First-principles data

We ran r2SCAN on solute Mn at a Σ = 3 (110) twist boundary in BCC Mo (one impurity atom per 0.84 nm²) (remark: only its sign was checked against measurements) and found that its Rice-Wang change in work of separation per solute atom, solute at its most stable site on either fracture surface (negative if embrittling) is -0.54 eV and its change in the Griffith work of interfacial separation due to the solute (most stable site on either fracture surface) is -0.10 J/m2. We ran RPBE on Cl on the Mo site at the (112)[1-10] symmetric tilt grain boundary in C11b MoSi2 (one impurity atom per 0.82 nm²) (remark: not checked against measurements) and found that its Rice-Wang change in work of separation per solute atom, solute at its most stable site on either fracture surface (negative if embrittling) is -4.76 eV.